First-principles data

Ca2ZrHfO6 (P4/mmm) by PBE (remark: doubtful) -> hole mass (harmonic mean over directions) 1.329 m_e
rutile SnO2 (P42/mnm), at 4 GPa by LDA -> hole mass (harmonic mean over directions) 1.351 m_e
Ge2SiN4 (No. 160) by PBE+D3 -> hole mass (harmonic mean over directions) 0.708 m_e
ordered GaAs0.5P0.5 (No. 8), +2% uniaxial strain along [001], other dimensions held by PBEsol -> hole mass (harmonic mean over directions) 0.156 m_e, energy relative to the unstrained cell 4.159 meV/atom, uniaxial stress, positive in tension 3.240 GPa